Calculations on orthorhombic MgScO4B (Pnma, no. 62) with r²SCAN yield an electronic contribution to the dielectric constant from r2SCAN of 3.28.
Calculations on orthorhombic TiPb3O5 (Pmmn, no. 59) with r²SCAN yield a bulk elastic modulus of 41 GPa.
Calculations on BaBi2O6 (P-31m) with PBE0 (remark: without LO-TO splitting) yield a highest-frequency Γ mode without LO–TO splitting of 599 cm^-1.
With r2SCAN with the gap of G₀W₀@r2SCAN, with independent particles, we obtain for h-yttrium indate (gap: G0W0, wavelength: 450, height: 90) a max. principal RI (λ = 450 nm) of 1.99.
With r²SCAN, we obtain for triclinic Mo2Cu3O9 (P-1, no. 2) a mean screening shift of the O 1s core level of 1.16 eV.
With r2SCAN+rVV10, we obtain for monoclinic CdMg2Se3 (Cc, no. 9) a calculated energy gap of 2.45 eV.
Calculations on tetragonal HgAg2SiTe4 (I-4, no. 82) (wavelength: 248) with HSE06 yield an index of refraction at λ = 248 nm (HSE06) of 2.52 and an optical birefringence at a wavelength of 248 nm based on the HSE06 electronic structure of 0.394.
With r²SCAN, we obtain for triclinic Tl2GeS3 (P-1, no. 2) a net magnetic moment μ of 0.00 μ_B/atom.